{"formula": "AlGaIn2Sb4", "sg": "P-4m2", "case": "under biaxial strain of +2.4% in the (001) plane, other dimensions fixed", "xc": "DFT (PBEsol)", "remark": "doubtful", "strain-induced change in total energy [meV per atom]": 10.65}
{"formula": "δ-TiCu", "sg": "P4/mmm", "case": "+3.6% uniaxial strain along [100]", "xc": "DFT (r2SCAN)", "frequency of the lowest Γ-point optical mode (negative values denote imaginary frequencies) [1/cm]": 203.5}
{"formula": "CuPdCoFe", "sg": "Pmmm", "xc": "EAM (force field)", "remark": "doubtful: it relaxed to a cell whose proportions differ from the given one's by over 8%", "mean atomic volume [Å³/atom]": 12.5}
{"formula": "Ba2ScTaO6", "sg": "P4/mmm", "xc": "DFT (LDA)", "remark": "without LO-TO splitting", "highest-frequency Γ mode without LO–TO splitting [1/cm]": 776}